Computed values

crystal	space group	system	functional	remark	result
(100) orthorhombic SrS3 surface	Aea2	10.1 Å film	DFT-r2SCAN	-	surface energy 0.3 J/m2
orthorhombic ordered Ca2Si0.5Ge0.5O4	Cmmm	-	DFT-HSE06	-	density 4.152 g/cm³; mean distance to the nearest neighbour 1.950 Å; lattice constant a 5.160 Å; lattice constant b 11.69 Å; lattice constant c 5.159 Å; mean distance from Si to its 6 nearest neighbours 1.788 Å
hexagonal Rh3W	P6_3/mmc	W-site Zr, 1 in 6	DFT-HSE06	doubtful: the average over energy may be far from the value at the Fermi level itself, and can even change the other way	density of states within about 0.4 eV of the Fermi level 0.517 states/eV per atom
TiNbMo5	Fmm2	Cr substituting for Mo (site 4 of 5), 20% Cr	DFT-PBEsol	-	density of states within about 0.4 eV of the Fermi level 0.867 states/eV per atom